{"compound": "3-hexyne adsorbed on hydroxylated monoclinic ZrO2(-111), with 4.5 bridging OH per nm²", "system": "molecular adsorbate, areal density 0.75 nm⁻²", "method": "RPBE-D3//r2SCAN+rVV10", "remark": "not checked against measurements", "E_slab+ads − E_slab − E_ads,free [eV]": -0.81}
{"compound": "H2O adsorbed on Mo(110) precovered with 10.7 O per nm²", "system": "1.12 nm² cell", "method": "rev-vdW-DF2", "remark": "this method missed its lab check on clean surfaces; the layer rearranges into a lower form than its reference", "chemisorption or physisorption energy (negative if bound) [eV]": -0.79, "change in adsorption energy relative to the clean surface (positive = weaker binding) [eV]": -0.10}